Q: What does DFT (PBEsol) give for silver at the Σ7 (21-30)[0001] symmetric tilt grain boundary in hcp ruthenium (one solute atom per 0.61 nm²) (remark: the same calculation in r2SCAN missed its lab check)?
A: The min E<sub>seg</sub> vs. substitutional solute in bulk Ru (E<sub>seg</sub> < 0: segregation favored) is -1.45 eV.